Calculated properties

Task: estimate the SCAN+rVV10 result for PS$_{2}$ (space group P$\bar{3}$m1, no. 164).
Answer: volume 17.9 Å3/atom

Task: estimate the DFT (PBEsol) result for InS$_{4}$Sb (space group P$\bar{1}$, no. 2).
Answer: volumetric mass density 4.497 g/cm3, average nearest-neighbour interatomic distance 2.399 Å, lattice parameter a 7.707 Å, b 8.938 Å, cell parameter along the c axis 9.284 Å and mean distance between the S site and its first-shell neighbors 2.562 Å

Task: estimate the MACE-MPA-0 (machine-learned potential) result for Cs$_{2}$GeMg (space group Cmcm, no. 63).
Answer: formation energy per atom -0.04 eV atom⁻¹

Q: What does r2SCAN meta-GGA give for Ag2In3Bi (space group Fmm2)?
A: The volume is 23.7 Å3/atom.

Q: What does PET-MAD-S 1.6 (machine-learned potential) give for Ta3Si (space group I-4)?
A: The incompressibility is 175 GPa.

Task: estimate the vdW-DF3-opt1 result for BaPbNCl (space group Pmm2) (at 6 GPa).
Answer: volume 23.5 Å3/atom

Q: What does HSE06 hybrid DFT give for AsCsNa$_{2}$ (space group R3m, no. 160)?
A: The calculated E$_{gap}$ is 0.45 eV.

Q: What does DFT (PBEsol) give for YCu2AlGa (space group I4mm) (at 10 GPa)?
A: The lattice parameter a is 4.013 Å, the cell parameter along the c axis is 9.599 Å, the volumetric mass density is 6.716 g/cm3, the average nearest-neighbour interatomic distance is 2.485 Å, the minimum first-shell distance around Y is 3.069 Å and the maximum first-shell bond length around yttrium is 3.141 Å.

Task: estimate the r2SCAN+D3(BJ) result for Pt$_{3}$Se$_{8}$Ta (space group C2/m, no. 12) (+1.6% uniaxial strain along [001], other dimensions held).
Answer: average nearest-neighbour interatomic distance 2.533 Å, minimum first-shell distance around Ta 2.583 Å and maximum first-shell bond length around tantalum 2.610 Å

Task: estimate the DFT (PBEsol) result for LaO$_{3}$Y (space group R$\bar{3}$, no. 148) (-1.5% biaxial strain in the (11-20) plane) (remark: doubtful).
Answer: directional harmonic mean hole mass ⟨1/m$_{h}$*⟩⁻¹ 1.402 m₀

Task: estimate the DFT (PBEsol) result for Ba$_{2}$S$_{5}$SnSr$_{2}$ (space group P1, no. 1) (P1 order with 56% unlike pairs) (remark: doubtful: the cells may differ in a second way, such as a distortion that only some of them made, so their differences needn't come from the stated change).
Answer: relative energy vs. Cm ordering -8.952 meV per atom

Q: What does r2SCAN meta-GGA give for BaCa$_{2}$Sn (space group Cmcm, no. 63)?
A: The density of states N(E) averaged over approximately E$_{F}$ ± 0.2 eV is 0.352 states/eV per atom, the G$_{VRH}$ is 12.99 GPa, the Young's modulus E in the Hill approximation is 32.66 GPa, the Poisson's ratio (Voigt–Reuss–Hill average) is 0.257, the polycrystalline longitudinal sound velocity is 3.377 km s⁻¹ and the polycrystalline shear wave velocity is 1.930 km s⁻¹.

Task: estimate the r2SCAN+D3(BJ) result for STeTi (space group P3m1, no. 156).
Answer: density of states N(E) averaged over approximately E$_{F}$ ± 0.2 eV 0.377 states/eV per atom

Q: What does MS-PBEl give for 2H-AgAlO$_{2}$?
A: The m$_{e}$* is 0.49 m₀.

Task: estimate the r2SCAN+D4 result for C$_{12}$H$_{18}$Cd$_{2}$Cl$_{4}$N$_{6}$Te$_{2}$ (space group P$\bar{1}$, no. 2) (remark: doubtful).
Answer: m$_{e}$* 4.96 m₀

Q: What does rVV10 give for C6H16O14 (space group P-1)?
A: The maximum first-shell bond length around hydrogen is 1.016 Å.